DFT results

MgCuAu2 (Fm-3m) by r2SCAN -> flat-surface solar absorptance 17 %, plasmonic FOM (−Re ε/Im ε) at 633 nm 2.21, 633 nm reflectivity 82 %, luminous transmittance in daylight (10 nm film) 37 %, reflectance contrast between polarisations at 633 nm 0 points, ratio of the second-largest to the largest principal plasma energy 1
SrCaSi (P4/nmm) by r2SCAN -> formation enthalpy -0.5 eV/atom